crystal, case, theory, remark, "integrated IR absorption intensity per cell, polarised along the surface normal [km/mol]"
β-Si₃N₄(0001) surface terminated with 6.0 NH₂ and 6.0 NH per nm², "band of the Si-N stretch of NH2 bonded to Si (mixed with the motion of the slab's own bonds; 9 modes per cell), cell area 1.5 nm²", PBEsol, not checked against measurements, 87
adsorbate-free Si(100) with tilted dimers in a p(2×2) arrangement, "band of the N-C stretch of CH3 bonded to N (mixed with the C-C stretch of CH3 bonded to C; the lower in wavenumber of 2 such; 3 modes per cell) at the reacting site after the step Hf(NEtMe)4 → Hf(NEtMe)3* + NEtMe*, cell area 1.2 nm²", PBEsol, not checked against measurements; the product may have lower forms, 17
α-cristobalite SiO2(101) with 4.9 single silanols per nm², "band of the Si-O stretch of OH bonded to Si (mixed with the bend of OH bonded to Si; motion of the slab's own bonds; the lower in wavenumber of 2 such; 3 modes per cell) at the reacting site before the step O-H* + Hf(MeCp)2Me(OMe) → O-Hf(MeCp)2Me* + MeOH, 1.6 nm² cell", rev-vdW-DF2, not checked against measurements, 300